Simulation summary

MnFe2Co3 (P4/mmm), +1.2% biaxial strain in the (110) plane; DFT (PBEsol); volume: 11.3 Å³/atom
ordered In0.25Ga0.75Sb0.75As0.25 (Pmm2, #25); r2SCAN meta-GGA; unit-cell parameter a: 4.328 angstrom; b: 8.701 angstrom; unit-cell parameter c: 6.102 angstrom; calculated density: 5.523 g/cm3; average distance from each atom to its closest neighbor: 2.601 angstrom; shortest bond length from As to its first coordination sphere: 2.500 angstrom